Computed values

r2SCAN+rVV10 run on nonpolar orthorhombic Pbcn polymorph of HfO2 at cation fractions of 6.25% Si and 6.25% Ce, unstressed, disorder represented by a single Hf28Si2Ce2O64 quasirandom cell finished: cell volume normalized per cation site = 35.47 Å³
r2SCAN+rVV10 run on wurtzite AlN with Be on 16.7% of the cation sites and Ti on 16.7% of the cation sites, stress-free, one quasi-random Al32Be8Ti8N48 cell, uniform polarization reversal through the layered hexagonal structure finished: cell volume per cation at the saddle point = 19.36 Å³, c/a at the transition state = 1.289, calculated bandgap (at the transition state) = 0.58 eV